Calculated properties

crystal & space group & system & method & remark & result \\
\hline
Ca5(BO3)3F & Cm, monoclinic & sulfur substituting for fluorine (SF), in the growth that favours it most & r2SCAN with HSE06 band edges & - & defect formation enthalpy with the Fermi energy at midgap 1.29 eV \\
Bi4Te3S3 & R3m, rhombohedral & - & HSE06 + SOC & - & σaa/τ at zero doping and T = 300 K 0.65 ×10¹⁸ per Ω m s; σaa/τ at zero doping and T = 600 K 1.9 ×10¹⁸ per Ω m s; c-axis electrical conductivity per relaxation time σ/τ of the undoped material at 300 K 0.25 ×10¹⁸ per Ω m s; c-axis electrical conductivity per relaxation time σ/τ of the undoped material at 600 K 0.41 ×10¹⁸ per Ω m s; c-axis electrical conductivity per relaxation time σ/τ of the undoped material at 900 K 0.48 ×10¹⁸ per Ω m s \\
BaMn2Se3 & Cmcm & - & r2SCAN + SOC & - & MCA constant 0.055 MJ/m³; magnetocrystalline anisotropy energy 0.025 meV per magnetic atom \\
Sc2IrPdIn4 & Amm2, orthorhombic & recoil-free γ-ray resonance absorption by iridium-193 & r2SCAN & - & Ir quadrupole splitting 1.16 mm/s; Ir-site Vzz 7.53 ×10²¹ V/m²; Ir quadrupolar asymmetry parameter ηQ 0.00 \\
TiSnS2 & P63/mmc, hexagonal & - & r2SCAN & - & visible light transmittance of a 10 nm film 33 % \\
MgFeTeO6 & P312, trigonal & - & r2SCAN+U & - & rms vibrational amplitude of magnesium in the c direction at 298 K 0.082 Å; rms vibrational amplitude of magnesium in a direction perpendicular to c at 298 K 0.087 Å; rms vibrational amplitude of iron in the c direction at 298 K 0.077 Å; rms vibrational amplitude of iron in a direction perpendicular to c at 298 K 0.060 Å; rms vibrational amplitude of tellurium in the c direction at 298 K 0.070 Å; rms vibrational amplitude of tellurium in a direction perpendicular to c at 298 K 0.056 Å \\
Sc2Ni15Ir2 & R-3m, rhombohedral & - & r2SCAN & - & Ir-site Vzz 5.13 ×10²¹ V/m²; Ir quadrupolar asymmetry parameter ηQ 0.00; unsigned quadrupole coupling constant (QCC) of Ir 101 MHz; position of the highest-frequency peak in the iridium NQR spectrum 50.6 MHz \\
MgSiAs2(001) deposited on ZnSnP2(100), fit 3 & - & - & r2SCAN+rVV10 with dielectric-dependent hybrid r2SCAN band edges & not checked against measurements & valence band step from the substrate to the film -0.09 eV; conduction band step from the substrate to the film 0.10 eV \\
Zr2MoPt & P4/mmm & - & r2SCAN & - & Pt-site Vzz -28.2 ×10²¹ V/m²; Pt quadrupolar asymmetry parameter ηQ 0.00 \\
Rb2MgCrF6 & I4/mmm & - & r2SCAN+U shifted to the HSE06 gap & - & n⊥c (λ = 589 nm) 1.48; refractive index nc at 589 nm 1.47 \\
BaBi2O6 & Fddd & holes & HSE06 + SOC & - & max. power factor/τ (T = 300 K) 8.1 ×10¹⁰ W/(m K² s); max. power factor/τ (T = 600 K) 21 ×10¹⁰ W/(m K² s); max. power factor/τ (T = 900 K) 25 ×10¹⁰ W/(m K² s) \\
MnFeIr2 & P4/mmm & - & r2SCAN + SOC & - & MCA constant -0.94 MJ/m³; magnetocrystalline anisotropy energy -0.16 meV per magnetic atom \\
PbSe(100) deposited on YCuS2(100) & - & - & r2SCAN+rVV10 with HSE06 band edges & this method missed its lab check & conduction band step from the substrate to the film -1.37 eV \\
HfMn4P2 & P42/mnm, tetragonal & - & r2SCAN + SOC & - & MCA constant 0.99 MJ/m³; magnetocrystalline anisotropy energy 0.14 meV per magnetic atom \\
BaSrAuGe3 & Fmmm, orthorhombic & recoil-free γ-ray resonance absorption by gold-197 & r2SCAN & - & Au quadrupole splitting 3.21 mm/s; Au-site Vzz 30.3 ×10²¹ V/m²; Au quadrupolar asymmetry parameter ηQ 0.05 \\
KAuSe & Cmcm, orthorhombic & - & r2SCAN+rVV10 & - & unsigned quadrupole coupling constant (QCC) of Au 629 MHz; position of the highest-frequency peak in the gold NQR spectrum 315 MHz \\